First-principles data

Q: What does TASK give for CoAu2CuSn2 intermetallic in Immm (-1.5% uniaxial strain parallel to [100]) (remark: not the ground state; doubtful: the run may have ended in a false, metastable or unconverged electronic or spin state)?
A: The magnetic moment is 0.26 μB per atom.

Q: What does DFT (PBEsol) give for LaAgZnGa2 intermetallic in I-4m2?
A: The lowest optical phonon at the zone centre (negative if imaginary) is 55.03 cm⁻¹, the resistivity from phonons at 300 K (in the basal plane) is 16.54 μΩ cm, the resistivity from phonons at 300 K (along c) is 12.33 μΩ cm, the electron-phonon coupling constant λ is 0.358 and the electrons' mean free path at 300 K is 10.02 nm.

Task: estimate the PET-MAD-S 1.6 (machine-learned potential) result for A15 V3Ga (-3% (001) biaxial strain) (remark: without LO-TO splitting).
Answer: highest zone-center phonon 296 cm⁻¹

Task: estimate the DFT (PBEsol) result for SrIrZn2 in R3m (-3% biaxial strain in the (0001) plane).
Answer: density of states within about 0.2 eV of the Fermi level 0.428 states/eV per atom, mean Fermi velocity 4.147 10⁵ m/s, energy relative to the unstrained cell 28.19 meV/atom and mean in-plane stress, positive in tension -6.995 GPa